Compound, Symmetry, Case, Functional, Result, observed
ScF3, Pm-3m, -, DFT-r2SCAN, ρ_calc 2.59 g/cm3; energy above the lowest-energy combination of other phases -4220 meV/atom; crystal binding energy relative to isolated atoms 5.92 eV atom⁻¹, "density 2.5 g/cm³, cohesive energy 5.86 eV per atom (heats of formation)"
C15b ZrCu5, -, -, DFT-r2SCAN, ρ_calc 8.55 g/cm3; energy above the lowest-energy combination of other phases 1 meV/atom; crystal binding energy relative to isolated atoms 4.33 eV atom⁻¹; density of states at the Fermi level 0.63 per eV per atom, -
sulvanite Cu3VS4, -, -, r2SCAN+rVV10, ρ_calc 4.04 g/cm3; energy above the lowest-energy combination of other phases -98 meV/atom; crystal binding energy relative to isolated atoms 4.40 eV atom⁻¹, "density 3.92 g/cm³ (sulvanite, calculated from unit cell, X-ray)"
Li7W5O16, P1, -, r2SCAN+U, ρ_calc 6.94 g/cm3; energy above the lowest-energy combination of other phases 57 meV/atom, -
YMgCu4, F-43m, -, MS2, ρ_calc 6.70 g/cm3; density of states at the Fermi level 0.42 per eV per atom, -
C4H4N8, P21/c, -, DFT-r2SCAN, ρ_calc 1.62 g/cm3; energy above the lowest-energy combination of other phases 457 meV/atom; crystal binding energy relative to isolated atoms 4.55 eV atom⁻¹, -
Si-I, -, NM calculation, r2SCAN+rVV10, ρ_calc 2.32 g/cm3; crystal binding energy relative to isolated atoms 4.82 eV atom⁻¹, "Si (Fd-3m): density 2.33 g/cm³ (bulk), cohesive energy 4.63 eV per atom (experimental)"
Sm2Co3Ga9, Cmcm, -, DFT-r2SCAN, ρ_calc 8.33 g/cm3; energy above the lowest-energy combination of other phases 8 meV/atom; density of states at the Fermi level 0.38 per eV per atom, -
NaYS2, R-3m, -, DFT-r2SCAN, ρ_calc 3.22 g/cm3; energy above the lowest-energy combination of other phases -163 meV/atom; crystal binding energy relative to isolated atoms 4.92 eV atom⁻¹, -
Ba4Nb4O11, P4/mmm, -, DFT-r2SCAN, ρ_calc 6.61 g/cm3; energy above the lowest-energy combination of other phases 83 meV/atom; crystal binding energy relative to isolated atoms 6.36 eV atom⁻¹; density of states at the Fermi level 0.22 per eV per atom, -
Gd3InO6, R-3, -, DFT-r2SCAN, ρ_calc 7.53 g/cm3; energy above the lowest-energy combination of other phases 8 meV/atom; crystal binding energy relative to isolated atoms 6.40 eV atom⁻¹, -
MgCN2, R-3m, -, DFT-r2SCAN, ρ_calc 2.46 g/cm3; energy above the lowest-energy combination of other phases -317 meV/atom; crystal binding energy relative to isolated atoms 5.48 eV atom⁻¹, -
Sm3FeAlS7, P63, -, DFT-r2SCAN, ρ_calc 4.92 g/cm3; energy above the lowest-energy combination of other phases 3 meV/atom, -
NaScTiO4, P21, NM calculation, DFT-r2SCAN, ρ_calc 3.86 g/cm3; crystal binding energy relative to isolated atoms 6.26 eV atom⁻¹, -
CeNiBiH2, P63/mmc, -, DFT-r2SCAN, ρ_calc 9.03 g/cm3; energy above the lowest-energy combination of other phases 11 meV/atom; crystal binding energy relative to isolated atoms 3.68 eV atom⁻¹; density of states at the Fermi level 0.17 per eV per atom, -
SrNi2Ge, P63/mmc, -, DFT-r2SCAN, ρ_calc 6.06 g/cm3; energy above the lowest-energy combination of other phases 1 meV/atom; crystal binding energy relative to isolated atoms 4.16 eV atom⁻¹; density of states at the Fermi level 0.55 per eV per atom, -